Simulation summary

Compound	Symmetry	Case	Method	Remark	Result
cassiterite (tin(IV) oxide)	-	$\mathrm{N_{O}}$ center, charge +2, spin 1/2, about C1 symmetry, nucleus: O with 3 Sn at 2.07 to 2.09 Å, 2.55 Å from the atom with the most spin	DD-PBE0 on HSE06 geometries	this charge is never the stable one	isotropic ¹⁷O hyperfine constant A$_{iso}$ -4.51 MHz; anisotropic ¹⁷O hyperfine coupling constant b (A∥ = a + 2b) -9.29 MHz; ¹⁷O C$_Q$ 6.72 MHz; Voronoi spin population of the atom 0.048 electrons
gas-phase dissociative electron attachment e⁻ + InCl2(dmp) → InCl2⁻ + dmp	-	dmp: 3-dimethylaminopropyl	ωB97M-V//ωB97X-D3(BJ)	not checked against measurements	thermochemical threshold E$_{th}$(0 K) 0.28 eV
a free-standing (-101) film of 8 cation layers cut from monoclinic (P21/c) ZrO2	-	with 3 × (O replaced by 2 F) on each face per 35 Å² cell	r2SCAN+rVV10	the same calculation in HSE06 missed its lab check; the k-mesh can miss a band edge	bulk-referenced ionization potential (average of the two surfaces) 8.38 eV
reaction Ru(cyclo[C(CHCH3)CHCHCHCH])(dmpd)* → Ru(dmpd)* + cyclo[C(CHCH3)CHCHCHCH]* on Ru(0001)	-	dmpd: 2,4-dimethylpentadienyl	r2SCAN+rVV10//rev-vdW-DF2	the same calculation in rev-vdW-DF2 missed its lab check; the barrier may be far too high, as the path may not begin at the reactant's lowest pose	E$_a$ from the adsorbed reactant 0.87 eV
ruthenium monoaluminide	No. 221	paired Ru and Al vacancies	PBEsol	the same calculation in r2SCAN missed its lab check on diffusion in compounds; its lowest form is 2 × Ru vacancy plus Ru on Al's site; a lower path may exist; uses lower magnetic states in which it wasn't relaxed	migration barrier 2.31 eV; Q (formation plus migration), stoichiometric crystal at 300 °C 6.14 eV; diffusion barrier with the lowest metastable state along the pathway as the energy zero 2.12 eV; energy of the migration saddle point above the unreconstructed defect configuration 1.41 eV
gaseous B(OiPr)2	-	name: diisopropoxoboron	ωB97M-V without VV10//ωB97X-D3(BJ)	-	permanent electric dipole moment 1.05 D
α-cristobalite SiO2(101) with 4.9 single silanols per nm²	-	band of the O-H stretch of weakly hydrogen-bonded OH bonded to Si (the lower in wavenumber of 2 such; one mode per cell) at the reacting site after the step O-H* + HfCl4 → O-HfCl3* + HCl, 1.6 nm² cell	PBEsol	the product may have lower forms	mean bond length ⟨r⟩ of the stretching bonds 0.985 Å
perovskite-phase CaTiO$_3$ with 2 lanthanum substituted for calcium and 1 calcium vacancy for every 8 formula units	-	lowest arrangement found, stress-free, space group Pmm2	PBEsol	not checked against measurements	lowest zone-centre optical mode frequency (39-atom cell, LO–TO splitting neglected) 56 1/cm; highest long-wavelength optical phonon frequency (39-atom cell, no longitudinal-transverse splitting) 814 1/cm
bare Cu(111)	-	reaction TaCl5 → TaCl4* + Cl*, 0.88 nm² cell	r2SCAN+rVV10	-	Bader charge of the reacting Cu atom at the transition state 0.13 e; Bader charge of the reacting Ta atom at the transition state 2.12 e; Bader charge of the reacting Cl atom at the transition state -0.58 e
free-standing (010) slab of monoclinic (P21/c) HfO$_2$ with 6 cation layers	-	2×1 cell, bare	r2SCAN+rVV10	not checked against measurements	average net cation charge from Bader analysis in cation layer 1 from the surface, mean of both surfaces 2.61 e; average net cation charge from Bader analysis in cation layer 2 from the surface, mean of both surfaces 2.64 e; average net cation charge from Bader analysis in cation layer 3 from the surface, mean of both surfaces 2.65 e
indium gallium zinc oxide	No. 10	$\mathrm{O_{i}}$ center, with its cations ordered, net spin 1 μB at charge +1 and 0 μB at charge 0	DD-r2SCAN + one-dimensional multiphonon theory with HSE06 coupling	other routes probably dominate; such values missed their lab check badly, and real capture can be far faster	direct multiphonon electron capture cross-section at 300 K, charge state +1 2e-21 cm²
gas-phase reaction LaCp2(NHMe) → LaCp2 + NHMe	-	-	CCSD(T)//PBE0-D3(BJ)	not checked against measurements; a large T1 diagnostic	bond dissociation energy at 298 K (as an enthalpy) 369.5 kJ mol⁻¹
polar orthorhombic (Pca21) Hf0.5Zr0.5O2 with Y on 12.5% of the cation sites and compensating vacancies on 3.12% of the O sites	-	(111) film at 0% biaxial strain, one quasi-random Hf14Zr14Y4O62 cell	r2SCAN+rVV10	-	effective coordination number of O 3.4; mean bond distance of O to its bonded neighbours 2.146 Å
amorphous mixed oxide of indium, gallium and zinc in the atomic proportions 2:1:2	-	In atom (neighbours O at 2.06, 2.09, 2.09, 2.11 and 2.17 Å; nearest metal Ga at 2.99 Å; 3.77 Å from the defect) at interstitial H (charge 0; as H on metal; nearest metals Zn at 1.7 Å, Zn at 1.8 Å, In at 2.9 Å, In at 3.3 Å and In at 3.5 Å)	r2SCAN	a learned potential made the glass; the structure isn't a minimum in HSE06; this form is never the stable one in HSE06	atomic s spin population ρ$_s$ in the PAW sphere -0.003 electrons; l = 1 projected spin population in the atom's PAW augmentation sphere 0.000 electrons; d-orbital spin population in the atom's PAW sphere 0.003 electrons
abstraction reaction TiF$_4$ + H → TiF$_3$ + HF in the gas phase	-	-	CCSD(T)//ωB97X-D3(BJ)	the same calculation in ωB97M-V missed its lab check on transition metals' reaction enthalpies	molar reaction enthalpy Δ$_r$H at T = 298 K -21.5 kJ mol⁻¹
gas-phase reaction MoO2I → MoO2 + I	-	-	ωB97M-V//PBE0-D3(BJ)	not checked against measurements	enthalpy change for the reaction at 298 K 294.0 kJ mol⁻¹